{"formula": "VZrHfTe₆", "sg": "P3m1", "case": "+4.5% [11̄00] uniaxial strain", "xc": "PBE+D3(BJ)", "cell volume per atom [Å³ per atom]": 27.3}